Simulation summary

α-quartz SiO₂(10-10) with a vicinal silanol density of 7.6 nm⁻², etch step (*O)3Si(OH) + HF(g) → (*O)2SiF(OH) + *OH (HF breaking the Si-O back bond), 1.31 nm² surface cell
functional: r2SCAN+rVV10
remark: not checked against measurements
pre-reaction adsorption energy (negative = favorable): -0.68 eV